Computed values

- MgO (space group P63mc), (11-20) surface, 8.1 Å film: HISS E$_{vac}$ − E$_{VBM}$ 7.12 eV; vs observed: MgO (Fm-3m): ionisation energy 6.7 eV (MIES)
- AlY$_{3}$O (space group Pm$\bar{3}$m): r2SCAN unit-cell parameter a 4.720 Å
- TiHoGe (space group P4/nmm): r2SCAN (remark: doubtful) ΔE$_{f}$ -0.87 eV per atom
- alpha-Sb$_{2}$Te$_{3}$, Nb on the Sb site ($\mathrm{Nb_{Sb}}$), substitution level 1/14: HSE06 (remark: doubtful) theoretical width of the largest electronic gap close to E$_{F}$ 0.428 eV, theoretical ε(lowest unoccupied) − ε(highest occupied) 0.428 eV; vs observed: undoped Sb2Te3 (R-3m): band gap 0.3 eV (300 K)
- RbCsHOCl (space group Cm), (010) slab, thickness t = 10.8 Å: PBEsol E$_{vac}$ − E$_{VBM}$ 3.94 eV
- Mn2CoZn (space group P4mm), (110) surface, 4.0 Å film: v2-sregTM density of states within about 0.2 eV of the Fermi energy 1.008 states/eV per atom, spin polarisation in the vicinity of the Fermi level -47.02 %, maximum atom-resolved spin moment 3.499 Bohr magnetons
- Zr2IrP (space group P21/m), (010) surface, 7.6 Å film: r2SCAN E$_{vac}$ − E$_{F}$ 3.74 eV
- SrCoNiP2 (space group I-4m2), neutral Ni vacancy, 25-atom cell: PBEsol density of states within about 0.4 eV of the Fermi energy 0.767 states/eV per atom, total spin magnetic moment of the cell 0.000 Bohr magnetons, maximum atom-resolved spin moment 0.000 Bohr magnetons